DFT results

Calculations on a Ge atom (bonded to 3 O at 1.75 to 1.76 Å and 1 Ge at 2.47 Å; 1.4 Å from the defect's centre; 1.0 Å into the amorphous GeO2 from the interface) at an O vacancy (charge 0; 0.1 Å into the amorphous GeO2 from the interface) in a stack of GeO2 on Ge(001) with r2SCAN ΔSCF on HSE06 geometries (remark: atoms' shifts narrowly missed their lab check; one small model of the interface) yield a change in the same atom's Ge 2p binding energy on introducing the defect of -0.70 eV.